Q: What does r2SCAN+rVV10 give for orthorhombic Be6BPO4N4 (space group Pnma, #62)?
A: The magnetic moment is 0.00 μB per atom.

Task: estimate the r2SCAN+rVV10 result for HgBe4Te5 (space group I-4m2).
Answer: magnetic moment 0.00 μB per atom

Task: estimate the r2SCAN meta-GGA result for monoclinic AlGaPt8Ge6 (space group Pm, #6).
Answer: magnetic moment 0.00 μB per atom

Q: What does HSE06+D3 give for rhombohedral YLuTe3 (space group R3m, #160)?
A: The magnetic moment is 0.00 μB per atom.